First-principles data

formula & symmetry & case & theory & remark & result \\
\hline
amorphous In-Ga-Zn-O (In:Ga:Zn = 2:1:2) & - & O atom (bonded to 4 In; 3.81 Å from the defect) at an O vacancy holding one H (charge +1; as H on metal; the missing O was bonded to 1 In, 1 Ga and 1 Zn; nearest metals Ga at 1.9 Å, Zn at 2.2 Å, Zn at 2.7 Å, In at 3.0 Å and Ga at 3.7 Å) & HSE06 on r2SCAN geometries & such values missed their lab check; a learned potential made the glass & quadrupole coupling C_Q of ¹⁷O -3.32 MHz \\
amorphous In-Ga-Zn-O (In:Ga:Zn = 10:1:1) & - & O atom (bonded to 3 In and 1 Ga; 3.37 Å from the defect) at an O vacancy with one H 3.6 Å away (charge -1; as H on metal; the missing O was bonded to 3 In and 1 Zn; the metals nearest to the vacant site are In at 1.7 Å, In at 2.0 Å, In at 2.3 Å, In at 3.5 Å and In at 3.9 Å) & r²SCAN & such values missed their lab check; a learned potential made the glass; it may ionize in a larger cell; metals trap two of the electrons, and in HSE06 such forms are almost never as stable as charge +1 & quadrupole coupling C_Q of ¹⁷O 3.79 MHz; field-gradient asymmetry η 0.26 \\
zinc-blende SiGe & F-43m & Nb on Si's site, an ordered alloy, charge -1, spin 1, about Td symmetry, nucleus: Ge with 3 Si at 2.38 Å and 1 Nb at 2.53 Å, 2.53 Å from the atom with the most spin, mean of 4 alike & HSE06 & the isotropic part lacks core polarization & isotropic ⁷³Ge hyperfine coupling a 16.0 MHz; axial ⁷³Ge hyperfine coupling b (A∥ = a + 2b) 0.49 MHz \\
InAlP$_{2}$:Zn (P-4m2, [Zn] = 6.8×10²⁰ cm⁻³, 6.25% of In sites) & - & ordered alloy supercell, periodic charge-neutral doping, pristine r2SCAN lattice constants, SOC not included & LAK on r2SCAN geometries & not checked against measurements & Fermi level below the valence band edge (undoped host with as many holes in rigid bands) 0.201 eV; density of states at the Fermi level (undoped host with as many holes in rigid bands) 7e+21 per eV per cm³ \\
amorphous In-Ga-Zn-O (In:Ga:Zn = 5:1:3) & - & O atom (neighbours Zn at 1.92 Å (which has 4 O), In at 2.06 Å (5 O), In at 2.18 Å (5 O), In at 2.59 Å (4 O); 3.6 Å from the defect) at an O vacancy (charge 0; the missing O was bonded to 2 In, 1 Ga and 1 Zn; nearest metals In at 1.7 Å, In at 1.9 Å, Zn at 2.6 Å, Ga at 3.2 Å and Ga at 3.3 Å) & r2SCAN with a full core hole & such values missed their lab check; a learned potential made the glass & shift of the onset of the O K-edge absorption (relative to the same atom without the defect) -0.72 eV; shift of the centroid of the O K-edge absorption (relative to the same atom without the defect) 0.18 eV \\
amorphous In-Ga-Zn oxide (In:Ga:Zn = 1:3:6) & - & Zn atom (neighbours O at 1.96, 1.98, 2.01, 2.08 and 2.28 Å; nearest metal Ga at 2.86 Å; 4.99 Å from the defect) at an O vacancy holding one H (charge 0; as H on metal; the missing O was bonded to 1 In, 1 Ga and 1 Zn; nearest metals Ga at 2.1 Å, Zn at 2.2 Å, In at 2.2 Å, Zn at 3.3 Å and Zn at 3.5 Å) & LAK on r2SCAN geometries & not checked against measurements; a learned potential made the glass; it may ionize in a larger cell; the isotropic part lacks core polarization; this form is never the stable one in HSE06 & isotropic ⁶⁷Zn hyperfine coupling 30.5 MHz; principal ⁶⁷Zn hyperfine value (smallest in size) 29.7 MHz; principal ⁶⁷Zn hyperfine value (middle in size) 30.0 MHz; principal ⁶⁷Zn hyperfine value (largest in size) 31.7 MHz \\
β-SiC & - & Ni dopant on a Si site, 3C polytype, charge 0, spin 1, about Cs symmetry, nucleus: Ni with 4 C at 1.95 to 1.96 Å, part of the defect and with the most spin & PBEsol on HSE06 geometries & - & net spin on the atom (in its Voronoi cell) 0.822 electrons \\
monoclinic HfO$_{2}$ & No. 14 & Y–Li complex ($\mathrm{Y_{Hf}}$–$\mathrm{Li_{i}}$), -1 charge state, S = 1/2, symmetry close to C1 & DD-PBE0 on HSE06 geometries & this charge is never the stable one & net spin on all the Hf atoms 0.62 electrons; net spin on all the Li atoms 0.01 electrons; net spin on all the O atoms 0.37 electrons; net spin on all the Y atoms 0.00 electrons \\
H-terminated Ge(110) (one H per surface Ge atom) & - & etch step (*Ge)(*GeH)2Ge(NH2) + HCl(g) → (*Ge)(*GeH)GeCl(NH2) + *GeH2 (HCl breaking the Ge-Ge chain bond), 1.36 nm² surface cell & HSE06-D3(BJ)//r2SCAN+rVV10 with a ωB97M-V cluster correction & r2SCAN+rVV10 missed its lab check on barriers; a higher saddle may lie on the way; a proton is already shared or passed in the adsorbed state & activation barrier (from the adsorbed state) 2.09 eV \\
C substituting for Si at the coincidence interface of Si-terminated NiSi2(111) with Ta-terminated WC-type TaN(0001) & - & most stable site, one solute atom per 0.88 nm², matched at 7:12 surface cells, rotated by 10.9°, TaN strained by -1% and -1% & r²SCAN & an idealized interface, with no sites tried inside the TaN & shortest C-Ni distance from the solute 2.13 Å; shortest C-Ta distance from the solute 2.15 Å; shortest C-Si distance from the solute 2.19 Å; Bader charge of the C solute -1.49 e; Voronoi volume of the C solute 11.6 Å³ \\
amorphous In-Ga oxide (In:Ga = 1:2) & - & O atom (bonded to 1 In and 2 Ga at 1.86 to 2.13 Å), defect-free, quenched sample 4 & HSE06 on r2SCAN geometries & such values missed their lab check; a learned potential made the glass; the sign means little, as η is near 1 & quadrupole coupling C_Q of ¹⁷O -3.70 MHz \\
hexagonal CdS & - & Ag interstitial defect & DD-RSH-CAM & - & distance from the Ag atom to its nearest neighbour, S (charge +1) 2.65 Å \\